Calculated properties

Formula; Symmetry; Method; Result
CrN; I41md; r2SCAN meta-GGA; "magnitude of e²qQ/h at the N site 0.410 MHz; highest N NQR frequency 0.393 MHz"
CsRbTiTe3; C2/m, #12; r²SCAN+rVV10; "magnitude of e²qQ/h at the Rb site 6.35 MHz; highest Rb NQR frequency 3.33 MHz; principal component of the electric field gradient at the titanium site 4.03 ×10²¹ V/m²; asymmetry parameter of the electric field gradient at Ti 0.23; magnitude of e²qQ/h at the Ti site 24.0 MHz; highest Ti NQR frequency 5.13 MHz"